Calculated properties

Formula & Case & Theory & Voronoi atomic spin population ρ [electrons] \\
\hline
Si & carbon interstitial neighboring a carbon interstitial, charge -1, spin 1/2, about Cs symmetry, nucleus: Si with 4 Si at 2.32 to 2.36 Å, 3.14 Å from the atom with the most spin, mean of 2 alike & r2SCAN on HSE06 geometries & 0.036 \\